DFT results

## orthorhombic ZnCo2Y2 (No. 71), (100) facet, 8.1 Å film
N12 results
near-Fermi-level density of states (DOS, window half-width ≈ 0.2 eV): 0.910 states/eV per atom

## rhombohedral Al3CrZn2O8 (No. 166), neutral V(Al), 28-atom cell
PBEsol+SOC results
total magnetic moment per cell: 2.999 μ_B
largest local spin magnetic moment μ_spin: 1.645 μ_B
largest orbital moment magnitude on any atom: 0.039 μ_B

## monoclinic Ga2TeS (No. 12), 2D sheet, 1 layer
HSE06+BSE results
binding energy of the lowest Q = 0 exciton: 0.531 eV

## monoclinic In2Sc3YN6 (No. 6), Sn(In) (site 2 of 2), 1 in 4
DFT (r2SCAN) results
substitution energy E_sub: 1.13 eV

## tetragonal BiSn2Ga2 (No. 127), (100) facet, 8.6 Å film
HSE12s results
computed bandgap: 0.00 eV

## rhombohedral V2CS2 (No. 166), Se(S), 1 in 14
PET-OMAD-S (machine-learned potential) results
remark: doubtful: it includes the strain energy of another functional's geometry
substitution energy E_sub: 0.33 eV

## trigonal Sn2Al3CoSc3 (No. 157), neutral V(Al), 27-atom cell, from the pure elements
DFT-PBEsol results
formation energy: 2.02 eV

## NbRh (P4/mmm)
hybrid DFT (HSE06) results
near-Fermi-level density of states (DOS, window half-width ≈ 0.4 eV): 0.690 states/eV per atom

## ZnTe (Pmmn), (010) surface, 6.6 Å film
PBEsol+D3(BJ) results
ionization potential (IP): 5.32 eV
experimental value: ZnTe (phase not stated): ionisation energy = 5.76 eV (photothreshold)

## 3C-SiC, Pt(Si), 1 in 16
PET-OMat-S (machine-learned potential) results
substitution energy E_sub: 4.71 eV

## MgV2ZrO6 (R3)
DFT (r2SCAN) results
cell parameter a: 5.172 Å
length of lattice vector c: 13.91 Å

## trigonal Ga2Sc4CN (No. 164)
DFT-PBEsol results
near-Fermi-level density of states (DOS, window half-width ≈ 0.4 eV): 0.563 states/eV per atom

## BaMgBiF (P4/nmm)
TM results
electron band mass: 0.32 m0

## monoclinic ZnBeSiGeAs4 (No. 5)
DFT (LDA) results
remark: doubtful: it includes the strain energy of another functional's geometry
ΔHf: -0.16 eV atom⁻¹

## SnCr2Te4 (I41/amd), neutral Te vacancy, 28-atom cell
DFT (r2SCAN) results
mean radial displacement of the defect's first coordination shell (positive outward): 0.046 Å
greatest distance moved by any host atom: 0.406 Å

## Mg2Cd4SSe5 (Pm)
hybrid DFT (HSE06) results
computed largest spacing between adjacent energy levels near the Fermi level: 2.093 eV
computed E_gap (HOMO-LUMO): 2.093 eV

## rhombohedral AuBa2N (No. 160), (11-20) facet, 6.0 Å film
DFT-PBEsol results
computed minimum vertical band gap: 0.640 eV

## tetragonal Ru3Nb2Ti (No. 123), (110) facet, 10.7 Å film
DFT (r2SCAN) results
E_vac − EF: 4.43 eV

## eldfellite (FeNaS2O8)
DD-PBE0 results
remark: not the ground state
computed largest spacing between adjacent energy levels near the Fermi level: 4.092 eV
computed E_gap (HOMO-LUMO): 4.092 eV
largest local spin magnetic moment μ_spin: 4.219 μ_B

## tetragonal CoMnBaP2 (No. 119)
DFT (r2SCAN) results
near-Fermi-level density of states (DOS, window half-width ≈ 0.4 eV): 0.580 states/eV per atom
modulus of rigidity (Hill average): 59.16 GPa
isotropic Young's modulus in the Voigt–Reuss–Hill (VRH) scheme: 147.1 GPa
elastic modulus C11: 199.4 GPa
elastic modulus C12: 59.90 GPa
elastic modulus C13: 60.86 GPa

## rhombohedral ZrHfCS (No. 160), (11-20) facet, 5.0 Å film
DFT-PBEsol results
near-Fermi-level density of states (DOS, window half-width ≈ 0.2 eV): 0.606 states/eV per atom

## trigonal OsCrTlO6 (No. 149), (11-20) facet, 10.2 Å film
EV93 results
ionization potential (IP): 5.34 eV

## tetragonal K2RbH2F (No. 139)
DFT (LDA) results
electron band mass: 0.86 m0

## tetragonal SnHf5Sb2 (No. 140)
SevenNet-l3i5 (machine-learned potential) results
modulus of rigidity (Hill average): 34.17 GPa
isotropic Young's modulus in the Voigt–Reuss–Hill (VRH) scheme: 93.66 GPa
elastic modulus C11: 176.8 GPa
elastic modulus C12: 115.8 GPa
elastic modulus C13: 83.35 GPa
elastic modulus C33: 172.3 GPa